Calculated properties

| formula | system | theory | remark | 0 K thermochemical limit for the reaction [eV] |
|---|---|---|---|---|
| gas-phase dissociative ionization e⁻ + Zr(vinyl)(OMe)3 → Zr(OMe)3⁺ + C2H3 + 2 e⁻ | - | B2GP-PLYP-D3(BJ)//ωB97X-D3(BJ) | not checked against measurements | 9.29 |
| gas-phase dissociative ionization e⁻ + ZnMePh → ZnMe⁺ + Ph + 2 e⁻ | - | ωB97M-V//ωB97X-D3(BJ) | not checked against measurements | 10.82 |
| gas-phase ion-pair formation e⁻ + GaMeCl2 → GaCl2⁻ + CH3⁺ + e⁻ | - | PBE0-D3(BJ)//ωB97X-D3(BJ) | not checked against measurements | 10.13 |
| the gas-phase dissociative ionization e⁻ + SiMe2(CF3) → SiMe2⁺ + CF3 + 2 e⁻ | - | CCSD(T)//ωB97X-D3(BJ) | not checked against measurements | 10.53 |
| electron-impact cracking of HfFCl3 gas to HfFCl2⁺ + Cl + 2e⁻ | - | r2SCAN-D4//ωB97X-D3(BJ) | not checked against measurements | 13.13 |
| the gas-phase ion-pair formation e⁻ + Al(GeH3)Cl2 → AlCl2⁻ + GeH3⁺ + e⁻ | - | CCSD(T)//ωB97X-D3(BJ) | not checked against measurements | 8.61 |
| H⁺ fragment ion production via e⁻ + CH2I → CHI + H⁺ + 2e⁻ in the gas phase | - | B2GP-PLYP-D3(BJ)//ωB97X-D3(BJ) | not checked against measurements; a ground state's spin is unsure | 18.02 |
| the gas-phase dissociative electron attachment e⁻ + SiH2(NMe2) → SiH(NMe2) + H⁻ | - | CCSD(T)//ωB97X-D3(BJ) | not checked against measurements | 1.38 |
| dissociative electron attachment to gas-phase CF3CH2 forming CH2⁻ and CF3 | parent molecule: 2,2,2-trifluoroethyl radical | B2GP-PLYP-D3(BJ)//ωB97X-D3(BJ) | not checked against measurements | 3.96 |
| gas-phase dissociative ionization e⁻ + AlH(tBu) → AlH⁺ + tBu + 2 e⁻ | - | CCSD(T)//ωB97X-D3(BJ) | not checked against measurements | 9.70 |
| the gas-phase ion-pair formation e⁻ + SiClBr2I → SiBr2I⁺ + Cl⁻ + e⁻ | - | B2GP-PLYP-D3(BJ)//ωB97X-D3(BJ) | not checked against measurements | 8.26 |
| WO(NH2) + O⁻ channel of DEA to gaseous WO2(NH2) | - | B2GP-PLYP-D3(BJ)//ωB97X-D3(BJ) | not checked against measurements | 6.30 |